DFT results

Compound; System; Theory; Remark; Kinetic energy of the transmitted N [eV]; Share of its energy that the transmitted N keeps [%]
one-layer-thick 2D MoS2; one impact of a neutral 25 eV N atom, incident along the normal, on a line that passes 1.44 Å from S at the top and 1.89 Å from S at the top, slab at 0 K; RPBE molecular dynamics; "not checked against measurements; one trajectory, not a mean"; 19.49; 77.9